First-principles data

HSE06 gives a neutral vacancy on the Si sublattice (next to 5 Ge, 1 Nb, 4 Si and 4 Ti) in Ti3NbGe5Si3 [#3] (cell size N_atoms = 36) a DOS within ~0.4 eV of EF of 0.314 states/eV per atom. PBEsol gives a Cd-for-Nb substitution in anti-NiAs-type niobium mononitride (1 out of 18) a DOS within ~0.4 eV of EF of 0.279 states/eV per atom. GAM predicts that Ti3Fe4P4 [#71] has a DOS within ~0.4 eV of EF of 0.788 states/eV per atom. HSE06 gives a vanadium-for-Ti substitution in Hf5TiN6 [#187] (1 out of 4) a DOS within ~0.4 eV of EF of 0.207 states/eV per atom. r²SCAN+rVV10 gives a vanadium-for-Ti substitution (6-fold site) in Ti2Ni [#227] (1 out of 16) a DOS within ~0.4 eV of EF of 1.310 states/eV per atom. HSE06+D3(BJ) predicts that As substituting for Se (site 1 of 3) in TaW3S2Se6 [P-6m2] (1 in 18) has a DOS within ~0.4 eV of EF of 0.152 states/eV per atom. PBEsol predicts that LaRh3Ga2 [P6/mmm] has a DOS within ~0.4 eV of EF of 0.508 states/eV per atom. r2SCAN gives a Sn-for-Bi substitution in La3CoBi [#140] (1 out of 6) a DOS within ~0.4 eV of EF of 0.628 states/eV per atom. r2SCAN predicts that Pt5GaBi [#123] has a DOS within ~0.4 eV of EF of 0.390 states/eV per atom. HSE06 predicts that Y3Ag2Ga [#12] has a DOS within ~0.4 eV of EF of 0.606 states/eV per atom. rVV10 gives a neutral vacancy on the S sublattice (site 4 of 6) in TaW2S6 [#8] (cell size N_atoms = 27) a DOS within ~0.4 eV of EF of 0.392 states/eV per atom. HSE06 predicts that a neutral Zn-on-La antisite (17-fold site) in La3Au3Zn8 [P-1] (28-atom cell) has a DOS within ~0.4 eV of EF of 0.392 states/eV per atom. vdW-DF3-opt1 gives a La-for-Y substitution (3-fold site) in Y2PTe [#160] (1 out of 14) a DOS within ~0.4 eV of EF of 0.445 states/eV per atom. r²SCAN+SOC gives an Ir-for-Ru substitution in V2MoRu [#123] (1 out of 8) a DOS within ~0.4 eV of EF of 0.662 states/eV per atom. PBEsol gives P substituting for C (site 2 of 2) in Hf5Ga2C3 [C2/m] (1 in 9) a DOS within ~0.4 eV of EF of 0.286 states/eV per atom. LDA predicts that a neutral Pd interstitial in Pd13Tl9 [P-3m1] (44-atom cell) has a DOS within ~0.4 eV of EF of 0.381 states/eV per atom. r2SCAN gives PtGe2 [Pnnm] a DOS within ~0.4 eV of EF of 0.352 states/eV per atom. r2SCAN predicts that a neutral I interstitial in VCl2I [Amm2] (32-atom cell) has a DOS within ~0.4 eV of EF of 0.416 states/eV per atom, a DOS spin polarization near EF of 93.72 %, a net spin magnetic moment per cell of 15 μB and a largest single-site spin moment (m_max) of 1.913 μB. PBEsol gives Pd9GaSn2 [#123] a DOS within ~0.4 eV of EF of 0.625 states/eV per atom, a G_Hill of 56.05 GPa, an E_Hill of 152.5 GPa, a C11 of 227.5 GPa, a C12 of 159.1 GPa and a C13 of 159.5 GPa. SCAN predicts that CaCu4Zn2 [I4/mmm] has a DOS within ~0.4 eV of EF of 0.344 states/eV per atom. PBEsol predicts that neutral antisite Mn on the Ge sublattice in MnPt7Ge2Bi2 [#139] (cell size N_atoms = 24) has a DOS within ~0.4 eV of EF of 0.603 states/eV per atom, a DOS spin polarization near EF of 20.70 %, a net spin magnetic moment per cell of 11.23 μB and a largest single-site spin moment (m_max) of 3.820 μB. HSE06 gives a Cu-for-Co substitution (site 1 of 3) in IrCo5Al6 [#12] (1 out of 15) a DOS within ~0.4 eV of EF of 0.254 states/eV per atom. PBEsol predicts that a Nb-for-Ta substitution in YTaGe [#139] (1 out of 10) has a DOS within ~0.4 eV of EF of 0.871 states/eV per atom. r²SCAN+rVV10 gives Pt5PdNi6 [#71] a DOS within ~0.4 eV of EF of 1.059 states/eV per atom, a DOS spin polarization near EF of -61.46 % and a largest single-site spin moment (m_max) of 0.960 μB. v2-sregTM predicts that a P-for-Se substitution (site 4 of 4) in 6R-tantalum(IV) selenide (doped with 6.25% phosphorus) (remark: doubtful: the cells may differ in a second way, such as a distortion that only some of them made, so their differences needn't come from the stated change) has a DOS within ~0.4 eV of EF of 0.518 states/eV per atom. r2SCAN gives a Ga-for-Zn substitution in AuCu2Zn [#123] (1 out of 8) a DOS within ~0.4 eV of EF of 0.294 states/eV per atom. r²SCAN+D3(BJ) gives a neutral Si self-interstitial in Mg3Y3PtSi2 [#189] (cell size N_atoms = 27) a DOS within ~0.4 eV of EF of 0.348 states/eV per atom. HSE06 predicts that a neutral vacancy on the Ba sublattice (next to 3 Ir and 3 Zn) in Ba4IrCuZn2 [#187] (cell size N_atoms = 32) has a DOS within ~0.4 eV of EF of 0.549 states/eV per atom. PBEsol gives a Hf-for-Zr substitution in ZrAgIn2 [#123] (1 out of 8) a DOS within ~0.4 eV of EF of 0.391 states/eV per atom. MS1 predicts that a neutral vacancy on the Si sublattice (site 1 of 2) in ordered Ba0.5Sr0.5MgSi [#99] (cell size N_atoms = 24) has a DOS within ~0.4 eV of EF of 0.350 states/eV per atom. rMGGAC predicts that austenite (elemental iron) has a DOS within ~0.4 eV of EF of 0.793 states/eV per atom, a DOS spin polarization near EF of -72.80 % and a largest single-site spin moment (m_max) of 2.978 μB. In experiments on Fe (Fm-3m), the ordered moment is 0.7 μB (γ (fcc), for Fe, approximate, metastable γ-Fe at low temperature). r²SCAN+rVV10 predicts that L12 Fe3Ga [#221] has a DOS within ~0.4 eV of EF of 0.443 states/eV per atom, a DOS spin polarization near EF of -45.94 % and a largest single-site spin moment (m_max) of 2.579 μB. As measured, Fe3Ga (Fm-3m) has an ordered moment of 1.5 μB (for Fe, 298 K, site A).